Simulation summary

trigonal Ti3NbIn2C2 in P3m1, no. 156 by DFT-r2SCAN => absorption cross section per unit volume of a small sphere in water from 400 to 700 nm 13 μm²/μm³, absorption cross section per unit volume of a small sphere in water from 700 to 1350 nm 4.9 μm²/μm³
ScHfZr2N in P4/mmm by DFT-r2SCAN => absorption cross section per unit volume of a small sphere in water from 400 to 700 nm 15 μm²/μm³, absorption cross section per unit volume of a small sphere in water from 700 to 1350 nm 7.1 μm²/μm³
tetragonal YRuSn3 in I4mm, no. 107 by DFT-r2SCAN => absorption cross section per unit volume of a small sphere in water from 400 to 700 nm 14 μm²/μm³, absorption cross section per unit volume of a small sphere in water from 700 to 1350 nm 4.1 μm²/μm³
tetragonal Y2Pt3AgSi4 in P-4m2, no. 115 by DFT-r2SCAN => absorption cross section per unit volume of a small sphere in water from 400 to 700 nm 20 μm²/μm³, absorption cross section per unit volume of a small sphere in water from 700 to 1350 nm 7.3 μm²/μm³
monoclinic Ba2YSe3 in C2/m, no. 12 by r2SCAN+rVV10 => absorption cross section per unit volume of a small sphere in water from 400 to 700 nm 2.2 μm²/μm³, absorption cross section per unit volume of a small sphere in water from 700 to 1350 nm 28 μm²/μm³
tetragonal SrCrIn5 in P4/mmm, no. 123 by DFT-r2SCAN => absorption cross section per unit volume of a small sphere in water from 400 to 700 nm 14 μm²/μm³, absorption cross section per unit volume of a small sphere in water from 700 to 1350 nm 3.5 μm²/μm³
tetragonal La2Pt3Al4Si in P-4m2, no. 115 by DFT-r2SCAN => absorption cross section per unit volume of a small sphere in water from 400 to 700 nm 20 μm²/μm³, absorption cross section per unit volume of a small sphere in water from 700 to 1350 nm 5.6 μm²/μm³
tetragonal Ca5Cu2Sn in I4/mcm, no. 140 by DFT-r2SCAN => absorption cross section per unit volume of a small sphere in water from 400 to 700 nm 31 μm²/μm³, absorption cross section per unit volume of a small sphere in water from 700 to 1350 nm 8.2 μm²/μm³
rhombohedral La2Rh5Zn12 in R-3m, no. 166 by DFT-r2SCAN => absorption cross section per unit volume of a small sphere in water from 400 to 700 nm 17 μm²/μm³, absorption cross section per unit volume of a small sphere in water from 700 to 1350 nm 4.7 μm²/μm³
cubic CdPo (cadmium polonide) in F-43m, no. 216 by r2SCAN+rVV10 => absorption cross section per unit volume of a small sphere in water from 400 to 700 nm 10 μm²/μm³, absorption cross section per unit volume of a small sphere in water from 700 to 1350 nm 2.1 μm²/μm³
Hf3RhZn2 in P4/mmm by DFT-r2SCAN => absorption cross section per unit volume of a small sphere in water from 400 to 700 nm 17 μm²/μm³, absorption cross section per unit volume of a small sphere in water from 700 to 1350 nm 4.5 μm²/μm³
orthorhombic La4N3F in Cmmm, no. 65 by DFT-r2SCAN => absorption cross section per unit volume of a small sphere in water from 400 to 700 nm 14 μm²/μm³, absorption cross section per unit volume of a small sphere in water from 700 to 1350 nm 32 μm²/μm³
V3PN in Cmcm by DFT-r2SCAN => absorption cross section per unit volume of a small sphere in water from 400 to 700 nm 15 μm²/μm³, absorption cross section per unit volume of a small sphere in water from 700 to 1350 nm 3.9 μm²/μm³
orthorhombic BaZnGa2Ge in Imm2, no. 44 by DFT-r2SCAN => absorption cross section per unit volume of a small sphere in water from 400 to 700 nm 11 μm²/μm³, absorption cross section per unit volume of a small sphere in water from 700 to 1350 nm 5.1 μm²/μm³
monoclinic Zr4Nb3 in P2_1/m, no. 11 by DFT-r2SCAN => absorption cross section per unit volume of a small sphere in water from 400 to 700 nm 16 μm²/μm³, absorption cross section per unit volume of a small sphere in water from 700 to 1350 nm 3.6 μm²/μm³
tetragonal HfPd14Al in P4/mmm, no. 123 by DFT-r2SCAN => absorption cross section per unit volume of a small sphere in water from 400 to 700 nm 16 μm²/μm³, absorption cross section per unit volume of a small sphere in water from 700 to 1350 nm 4.3 μm²/μm³
orthorhombic LaMgRuIn3 in Pmma, no. 51 by DFT-r2SCAN => absorption cross section per unit volume of a small sphere in water from 400 to 700 nm 14 μm²/μm³, absorption cross section per unit volume of a small sphere in water from 700 to 1350 nm 5.0 μm²/μm³
Y4Rh3Zn in Pmmm by DFT-r2SCAN => absorption cross section per unit volume of a small sphere in water from 400 to 700 nm 24 μm²/μm³, absorption cross section per unit volume of a small sphere in water from 700 to 1350 nm 5.6 μm²/μm³
tetragonal YTi2CoIr in I4mm, no. 107 by DFT-r2SCAN => absorption cross section per unit volume of a small sphere in water from 400 to 700 nm 12 μm²/μm³, absorption cross section per unit volume of a small sphere in water from 700 to 1350 nm 5.4 μm²/μm³
InTiSe2 in P-6m2 by DFT-r2SCAN => absorption cross section per unit volume of a small sphere in water from 400 to 700 nm 20 μm²/μm³, absorption cross section per unit volume of a small sphere in water from 700 to 1350 nm 8.9 μm²/μm³
plattnerite (lead(IV) oxide) by DFT-r2SCAN => absorption cross section per unit volume of a small sphere in water from 400 to 700 nm 7.6 μm²/μm³, absorption cross section per unit volume of a small sphere in water from 700 to 1350 nm 4.1 μm²/μm³
orthorhombic WRu3 in Pmm2, no. 25 by DFT-r2SCAN => absorption cross section per unit volume of a small sphere in water from 400 to 700 nm 7.3 μm²/μm³, absorption cross section per unit volume of a small sphere in water from 700 to 1350 nm 2.9 μm²/μm³
monoclinic Ba2Pt2Al in C2/c, no. 15 by DFT-r2SCAN => absorption cross section per unit volume of a small sphere in water from 400 to 700 nm 25 μm²/μm³, absorption cross section per unit volume of a small sphere in water from 700 to 1350 nm 5.3 μm²/μm³
tetragonal ZrAuSn2 in P4/mmm, no. 123 by DFT-r2SCAN => absorption cross section per unit volume of a small sphere in water from 400 to 700 nm 14 μm²/μm³, absorption cross section per unit volume of a small sphere in water from 700 to 1350 nm 4.6 μm²/μm³
orthorhombic Y3P2Se in Immm, no. 71 by DFT-r2SCAN => absorption cross section per unit volume of a small sphere in water from 400 to 700 nm 7.9 μm²/μm³, absorption cross section per unit volume of a small sphere in water from 700 to 1350 nm 20 μm²/μm³
tetragonal Tb2Pd2In in P4/mbm, no. 127 by DFT-r2SCAN => absorption cross section per unit volume of a small sphere in water from 400 to 700 nm 19 μm²/μm³, absorption cross section per unit volume of a small sphere in water from 700 to 1350 nm 6.6 μm²/μm³
tetragonal Y2Pt3AuGa4 in P-4m2, no. 115 by DFT-r2SCAN => absorption cross section per unit volume of a small sphere in water from 400 to 700 nm 26 μm²/μm³, absorption cross section per unit volume of a small sphere in water from 700 to 1350 nm 4.9 μm²/μm³
hexagonal MnNi3Ge2 in P6_3/mmc, no. 194 by DFT-r2SCAN => absorption cross section per unit volume of a small sphere in water from 400 to 700 nm 17 μm²/μm³, absorption cross section per unit volume of a small sphere in water from 700 to 1350 nm 5.1 μm²/μm³
orthorhombic Sr2Pd5Si3 in Ibam, no. 72 by DFT-r2SCAN => absorption cross section per unit volume of a small sphere in water from 400 to 700 nm 31 μm²/μm³, absorption cross section per unit volume of a small sphere in water from 700 to 1350 nm 5.1 μm²/μm³
tetragonal MgPdZn2 in I4/mmm, no. 139 by DFT-r2SCAN => absorption cross section per unit volume of a small sphere in water from 400 to 700 nm 15 μm²/μm³, absorption cross section per unit volume of a small sphere in water from 700 to 1350 nm 3.9 μm²/μm³
orthorhombic Sc4AsSe2 in Cmcm, no. 63 by DFT-r2SCAN => absorption cross section per unit volume of a small sphere in water from 400 to 700 nm 24 μm²/μm³, absorption cross section per unit volume of a small sphere in water from 700 to 1350 nm 9.3 μm²/μm³
monoclinic ordered PdGe0.5Si0.5 in P2_1/m, no. 11 by DFT-r2SCAN => absorption cross section per unit volume of a small sphere in water from 400 to 700 nm 14 μm²/μm³, absorption cross section per unit volume of a small sphere in water from 700 to 1350 nm 6.8 μm²/μm³